{"compound": "*CH₂CH(CH)O + *O → *CH₂CH(C)O + *OH on Mo(111)", "method": "RPBE//rev-vdW-DF2", "remark": "not checked against measurements", "reaction energy (each species adsorbed separately) [eV]": -0.22}
{"compound": "reaction Pt(CH3C(O)CHC(CH2)O)* → Pt* + CH3C(O)CHC(CH2)O* on Si-terminated PtSi(011) (axes b < a < c)", "method": "RPBE//rev-vdW-DF2", "remark": "this method puts whole depositions too far uphill", "reaction energy (each species adsorbed separately) [eV]": 0.06}
{"compound": "clean Ru(0001) surface", "system": "reaction Ti(NMe2)4 → C8H23N4Ti* + H* (by C-H scission; Ti(NMe2)4 = tetrakis(dimethylamido)titanium) at a full inhibitor layer of acetic acid (bound by AcOH → C2H3O2* + ½ H2; 7.6 per nm²), less one molecule per cell,, 1.57 nm² cell", "method": "rev-vdW-DF2//r²SCAN+rVV10", "remark": "not checked against measurements; a product has no bond to the surface, and might desorb", "reaction energy (from the separated reactants to the adsorbed products) [eV]": 0.38}
{"compound": "Si-CH₃-terminated amorphous SiO₂ (4.1 groups per nm²)", "system": "reaction Ru(tmm)(CO)3 → Ru(tmm)(CO)2* + CO (Ru(tmm)(CO)3 = tricarbonyl(trimethylenemethane)ruthenium), 1.45 nm² cell", "method": "ωB97M-V//r²SCAN+rVV10", "remark": "not checked against measurements; may include the release of crowding strain; one patch of a glass that a learned potential made; the slab may have a lower form", "reaction energy (from the separated reactants to the adsorbed products) [eV]": 0.61, "reaction energy (from the separated reactants to the separated products) [eV]": 0.83, "desorption energy of the gaseous product [eV]": 0.23}